amorphous InGaZnO4 generated with a cooling rate of 3 K/ps, In atom (bonded to 5 O; 2.81 Å from the defect) at interstitial H (charge -1; as H on metal; nearest metals Zn at 1.7 Å, In at 1.8 Å, In at 2.8 Å, Ga at 3.3 Å and Zn at 3.5 Å) | r²SCAN (remark: not checked against measurements; a learned potential made the glass; usually not the lowest form at this charge; without the cell's charged background, about 0.2 eV higher per unit of positive charge; with the core hole its sign may differ) | initial-state In 1s binding energy relative to the average for indium in the defect-free film 0.37 eV | initial-state ΔBE(In 1s) vs. the same atom without the defect -0.14 eV